First-principles data

Compound & Space group & System & measured & Functional & Remark & Formation energy from the elements [eV atom⁻¹] \\
\hline
barium aluminum tantalum oxide Ba2AlTaO6 & No. 123 & - & - & SCAN & doubtful: it includes the strain energy of another functional's geometry & -3.3 \\
Nb-V-Fe compound Nb3V3Fe2 & No. 160 & - & - & PET-OMat-S (machine-learned potential) & - & 0.0 \\
In4HfZrSi2O14 & Cm & - & - & GGA-PBE & - & -2.3 \\
SSeTe4Zn6 & No. 21 & - & - & r²SCAN & - & -0.6 \\
hafnium cobalt ruthenium silicide Hf2CoRu3Si4 & No. 21 & - & - & GGA-PBE & - & -0.7 \\
BeSnCTe & R3m & - & - & rev-vdW-DF2 & - & 0.6 \\
GeIrNiSi & No. 6 & - & - & GGA-PBE & - & -0.4 \\
AsB2N & No. 12 & - & - & r²SCAN & doubtful: it includes the strain energy of another functional's geometry & -0.1 \\
lanthanum manganese aluminum oxide La2MnAlO6 & No. 12 & - & - & GGA-PBEsol & - & -3.0 \\
RuCoTiSi6 & I4mm & - & - & PET-OMat-S (machine-learned potential) & - & -0.3 \\
MoNbS2Se2 & - & freestanding sheet & - & GGA-PBE & - & -0.9 \\
sodium tungsten sulfide NaW2S4 & No. 10 & - & - & MACE-MPA-0 (machine-learned potential) & - & -0.6 \\
Cu3SSe3Zn & No. 6 & - & - & GGA-PBE & - & -0.3 \\
InScAl2N4 & P-42m & - & - & r²SCAN & - & -1.2 \\
gallium indium nitride GaInN2 & No. 8 & - & - & MACE-MPA-0+D3(BJ) (machine-learned potential) & - & -0.3 \\
GeSi2 & No. 44 & - & - & SevenNet-l3i5 (machine-learned potential) & - & 0.0 \\
titanium molybdenum boride TiMo2B6 & No. 166 & - & - & GGA-PBE & - & -0.6 \\
tin silicide SnSi7 & No. 8 & - & - & rSCAN & doubtful: it includes the strain energy of another functional's geometry & 0.1 \\
vanadium telluride V2Te3 & No. 148 & - & - & GGA-PBE & - & -0.3 \\
zinc mercury telluride ZnHg5Te6 & No. 157 & - & - & r²SCAN & - & -0.2 \\
Th-Gd compound ThGd & No. 221 & - & - & SevenNet-0 (machine-learned potential) & not the ground state & 0.1 \\
Fe-Co-Pt compound FeCoPt & No. 156 & - & - & GGA-PBEsol & doubtful & 0.0 \\
Ag-Au compound AgAu & No. 166 & - & Ag0.5Au0.5 (alloy, Fm-3m): formation enthalpy = -0.95 kcal/mol (solid solution) & AM05 & - & 0.0 \\
Sn2Pb2CGe3 & R3m & - & - & DFT-LDA & - & 0.5 \\